Calculated properties

At the SCAN level, rhombohedral Ti2MgC (R-3m, no. 166) shows a N(E) within ~0.2 eV of E_F of 0.525 states/eV per atom and a mean Fermi velocity ⟨v_F⟩ of 2.898 10⁵ m/s.
According to GFN1-xTB (tight binding), rhombohedral Ge3Si4C3 (R3m, no. 160) (uniaxially strained by +4.5% along [11-20], zero transverse strain) has a N(E) within ~0.2 eV of E_F of 0.080 states/eV per atom.
According to DFT-HSE06, YbNiIn2 (Cmcm) (-1% uniaxial strain along [010]) has a N(E) within ~0.2 eV of E_F of 0.356 states/eV per atom.
According to LDA (VWN), hexagonal EuGe3 (P6_3/mmc, no. 194) has a N(E) within ~0.2 eV of E_F of 0.557 states/eV per atom, a spin polarization ratio near the Fermi energy of 27.39 % and a largest local magnetic moment (spin contribution) of 6.626 μB.
At the HSE12s level, hexagonal Al2Cu3La (P6/mmm, no. 191) (remark: doubtful) shows a N(E) within ~0.2 eV of E_F of 0.484 states/eV per atom.
According to DFT-r2SCAN, In4AuSb5 (R-3m) (on the lattice of In4GaSb5) (remark: doubtful) has a N(E) within ~0.2 eV of E_F of 0.505 states/eV per atom.
At the DFT-PBEsol level, tetragonal NiHfSr2O6 (P4/mmm, no. 123) (remark: doubtful: the average over energy may be far from the value at the Fermi level itself, and can even change the other way) shows a N(E) within ~0.2 eV of E_F of 0.902 states/eV per atom.
According to DFT-HSE06, MoPtTi (Cmmm) has a N(E) within ~0.2 eV of E_F of 0.645 states/eV per atom.
According to DFT-r2SCAN, rhombohedral AlRuBi2O6 (R-3m, no. 166) (in the Bi2RuFeO6 lattice) has a N(E) within ~0.2 eV of E_F of 0.294 states/eV per atom, a spin polarization ratio near the Fermi energy of -100 % and a largest local magnetic moment (spin contribution) of 0.792 μB.
According to HSE03, tetragonal Cu2Y2Zn (P4/mbm, no. 127) (remark: doubtful) has a N(E) within ~0.2 eV of E_F of 0.714 states/eV per atom.
At the DFT-PBEsol level, rhombohedral Zn6NiIrBa2 (R-3m, no. 166) (uniaxial strain ε = +2% along [1-100]) shows a N(E) within ~0.2 eV of E_F of 0.462 states/eV per atom, a ΔE vs. the undeformed cell of 1.035 meV per atom and a stress along the uniaxial loading direction (positive for tension) of 0.756 GPa.
According to DFT-PBEsol, orthorhombic AlCu3Ta (Cmcm, no. 63) has a N(E) within ~0.2 eV of E_F of 0.372 states/eV per atom, a VRH shear modulus G of 57.77 GPa, a Hill-averaged Young's modulus of 156.1 GPa, a Poisson's ratio (Voigt–Reuss–Hill average) of 0.351, a polycrystalline longitudinal elastic wave velocity v_l of 5.014 km s⁻¹ and a speed of sound (shear waves, polycrystal) of 2.403 km s⁻¹.
According to DFT-PBEsol, cubic TiWBa2O6 (Fm-3m, no. 225) has a N(E) within ~0.2 eV of E_F of 0.284 states/eV per atom, a VRH shear modulus G of 104.4 GPa, a Hill-averaged Young's modulus of 263.8 GPa, a Poisson's ratio (Voigt–Reuss–Hill average) of 0.263, a polycrystalline longitudinal elastic wave velocity v_l of 6.442 km s⁻¹ and a speed of sound (shear waves, polycrystal) of 3.652 km s⁻¹.
According to DFT (LDA), tetragonal IrV8 (I4/mmm, no. 139) has a N(E) within ~0.2 eV of E_F of 1.112 states/eV per atom.
According to rev-vdW-DF2, monoclinic Pt2TaS3Se3 (Cm, no. 8) ((100)-plane biaxial strain: +3.6%, cell clamped out of plane) has a N(E) within ~0.2 eV of E_F of 0.543 states/eV per atom, a ΔE vs. the undeformed cell of 21.21 meV per atom and a direction-averaged in-plane stress σ_ip (positive for tension) of 4.280 GPa.
At the DFT-r2SCAN level, orthorhombic PbFeGe (Ima2, no. 46) (in the FeSnPb lattice) shows a N(E) within ~0.2 eV of E_F of 0.687 states/eV per atom, a spin polarization ratio near the Fermi energy of -40.42 % and a largest local magnetic moment (spin contribution) of 2.851 μB.
At the DFT-PBEsol level, orthorhombic Sn4Ca2Sr (Immm, no. 71) shows a N(E) within ~0.2 eV of E_F of 0.463 states/eV per atom, a VRH shear modulus G of 16.86 GPa, a Hill-averaged Young's modulus of 44.05 GPa, a Poisson's ratio (Voigt–Reuss–Hill average) of 0.306, a polycrystalline longitudinal elastic wave velocity v_l of 3.479 km s⁻¹ and a speed of sound (shear waves, polycrystal) of 1.838 km s⁻¹.
According to optB88-vdW, trigonal Bi2Pb7 (P-31m, no. 162) ((0001)-plane biaxial strain: -2.4%, cell clamped out of plane) (remark: doubtful: the k-mesh, or the interpolation on it, may be too coarse) has a N(E) within ~0.2 eV of E_F of 0.628 states/eV per atom.
According to LAK, high-temperature cubic SnNi3 has a N(E) within ~0.2 eV of E_F of 0.685 states/eV per atom and a mean Fermi velocity ⟨v_F⟩ of 4.786 10⁵ m/s.
According to DFT-r2SCAN, tetragonal InRu4Zr5 (P4/mmm, no. 123) (uniaxial strain ε = +2.4% along [100]) (remark: doubtful) has a N(E) within ~0.2 eV of E_F of 0.336 states/eV per atom.
According to PBEsol+SOC, orthorhombic CoPtFe5Mn (Amm2, no. 38) has a N(E) within ~0.2 eV of E_F of 0.807 states/eV per atom, a largest local magnetic moment (spin contribution) of 2.849 μB and a highest atom-resolved orbital moment m_L in absolute value of 0.080 μB.
According to WC+SOC, Pt5Zn (P4/mmm) has a N(E) within ~0.2 eV of E_F of 1.152 states/eV per atom.
According to r2SCAN+SOC, monoclinic ReSn2S3Se3 (Cm, no. 8) has a N(E) within ~0.2 eV of E_F of 0.165 states/eV per atom.
At the DFT-HSE06 level, Zr8V (I4/mmm) (remark: not the ground state; doubtful) shows a N(E) within ~0.2 eV of E_F of 1.151 states/eV per atom.
According to DFT-r2SCAN, Cu3AsS2Se2 (Fmm2) (+2.4% biaxial strain in the (100) plane) has a N(E) within ~0.2 eV of E_F of 0.231 states/eV per atom, a ΔE vs. the undeformed cell of 9.222 meV per atom and a direction-averaged in-plane stress σ_ip (positive for tension) of 3.124 GPa.
At the MS-B86bl level, hexagonal manganese ditelluride (MnTe2) (P6_3mc, no. 186) (in the TiTe2 lattice) shows a N(E) within ~0.2 eV of E_F of 0.423 states/eV per atom, a spin polarization ratio near the Fermi energy of 77.75 % and a largest local magnetic moment (spin contribution) of 3.461 μB. Experiment gives unstrained MnTe2 (cubic, Pa-3) an ordered moment of 5 μB (for Mn, 4.2 K).
At the HISS level, Au2NbSe (R-3m) shows a N(E) within ~0.2 eV of E_F of 0.395 states/eV per atom and a mean Fermi velocity ⟨v_F⟩ of 4.597 10⁵ m/s.
At the DFT (LDA) level, orthorhombic Ni3Sc2 (Cmce, no. 64) shows a N(E) within ~0.2 eV of E_F of 0.749 states/eV per atom.
At the DFT-HSE06 level, orthorhombic InAg7 (Pmmm, no. 47) shows a N(E) within ~0.2 eV of E_F of 0.224 states/eV per atom.
At the DFT-r2SCAN level, tetragonal Li8Pt (I4/mmm, no. 139) (-3.6% (001) biaxial strain) shows a N(E) within ~0.2 eV of E_F of 0.365 states/eV per atom.
According to DFT-r2SCAN, tetragonal Al3Rh2Fe (P4/mmm, no. 123) (shear strain of +3.6% between the [100] and [001] directions) has a N(E) within ~0.2 eV of E_F of 0.358 states/eV per atom, a ΔE vs. the undeformed cell of 6.852 meV per atom and a tangential stress of 4.832 GPa.
According to DFT-r2SCAN, UWN4 (P4/mmm) (+1% biaxial strain in the (001) plane) has a N(E) within ~0.2 eV of E_F of 0.316 states/eV per atom, a ΔE vs. the undeformed cell of 4.709 meV per atom and a direction-averaged in-plane stress σ_ip (positive for tension) of 6.711 GPa.